First-principles data

## monoclinic aluminium niobate, element: Li
the filling of voids (r2SCAN) results
incorporated Li content x (atoms/f.u.): 1